Compound, Space group, Theory, Remark, Offset of the lowest direct gap above the band gap computed with DD-r²SCANH [eV]
chalcopyrite copper aluminum ditelluride, -, DD-r2SCANH with spin-orbit coupling, -, 0.02
tetragonal GaCuI4, P-42c, DD-r2SCANH with spin-orbit coupling, -, 0.00
monoclinic AlScMgO4, P21/m, DD-r2SCANH, -, 0.00
monoclinic In2Zn5S8, P2, DD-r2SCANH with spin-orbit coupling, -, 0.00
monoclinic ZnMg2S3, Cc, DD-r2SCANH with spin-orbit coupling, -, 0.00
CsLiZnTe2, I-4m2, DD-r2SCANH with spin-orbit coupling, -, 0.00
CaY2Ge4O12, Cmme, DD-r2SCANH with spin-orbit coupling, -, 0.00
trigonal HgAs2O6, P-31m, DD-r2SCANH with spin-orbit coupling, -, 0.85
rhombohedral SrAl2O7B2, R-3c, DD-r2SCANH with spin-orbit coupling, -, 0.00
cubic CaBa2TeO6, Fm-3m, DD-r2SCANH with spin-orbit coupling, -, 0.00
monoclinic Ta3NdO9, P21/m, DD-r2SCANH, 4f levels left out, 0.18
monoclinic zirconium trisulfide, P21/m, DD-r2SCANH with spin-orbit coupling, -, 0.09
monoclinic Lu2O4, C2/m, DD-r2SCANH with spin-orbit coupling, -, 0.06
MgCdO2, R-3m, DD-r2SCANH with spin-orbit coupling, -, 0.49
Th3N4, R-3m, DD-r2SCANH with spin-orbit coupling, -, 0.43
Cu2AlBS4, I-4, DD-r2SCANH with spin-orbit coupling, -, 0.00
monoclinic ZrIn2Se3, P21/m, DD-r2SCANH with spin-orbit coupling, -, 0.05
cubic magnesium scandium sulfide, Fd-3m, DD-r2SCANH, -, 0.00
Tl3Cu3Ta2S8, C2, DD-r2SCANH with spin-orbit coupling, -, 0.35
perovskite CaZrS3, Pnma, DD-r2SCANH with spin-orbit coupling, -, 0.00
tetragonal UCa3N4, I4/mmm, DD-r2SCANH with spin-orbit coupling, -, 0.09
orthorhombic ZrLa2O5, Pnma, DD-r2SCANH with spin-orbit coupling, -, 0.00
trigonal Nb2Sr4O9, P-3c1, DD-r2SCANH with spin-orbit coupling, -, 0.05
ThGeO4, I41/amd, DD-r2SCANH with spin-orbit coupling, -, 0.04
orthorhombic LaOSe, Cmce, DD-r2SCANH with spin-orbit coupling, -, 0.87
monoclinic Sr2K3SbO6, C2/m, DD-r2SCANH with spin-orbit coupling, -, 0.00
zinc blende Ge0.5Si0.5, -, DD-r2SCANH with spin-orbit coupling, -, 1.53
CuScS2, P3m1, DD-r2SCANH with spin-orbit coupling, -, 0.70
orthorhombic ZnHg2S3, Cmc21, DD-r2SCANH with spin-orbit coupling, -, 0.00
HoGaO3, Pnma, DD-r2SCANH, 4f levels left out, 0.00
orthorhombic Mg6Ge2Si, Immm, DD-r2SCANH with spin-orbit coupling, -, 0.31
tetragonal AlZn2CuSe4, I-42m, DD-r2SCANH with spin-orbit coupling, -, 0.00